| crystal | space group | case | theory | remark | highest phonon wavenumber at q = 0 (without LO–TO splitting) [cm⁻¹] |
|---|---|---|---|---|---|
| Mg2ZnHg3Se3Te3 | Cm | - | PBEsol | without LO-TO splitting | 238 |
| CaRh2O6 | P-31m | - | PBEsol | without LO-TO splitting | 618 |
| Nb6Mo | C2/m | - | GFN1-xTB (tight binding) | without LO-TO splitting | 172 |
| KIrS2 | R3m | - | PBEsol | without LO-TO splitting | 345 |
| ordered Cd0.6Hg0.4Se | R3m | using the Cd3Hg2S5 cell parameters | r²SCAN | without LO-TO splitting | 228 |
| ordered Al0.5In0.5N | P-4m2 | - | PBEsol+D4 | without LO-TO splitting | 638 |
| Ti4GaGe | P-6m2 | on the lattice of Ti4GaSn | HSE06 | without LO-TO splitting | 290 |
| Ta3W5 | Im-3m | - | PET-MAD-S 1.6 (machine-learned potential) | without LO-TO splitting | 181 |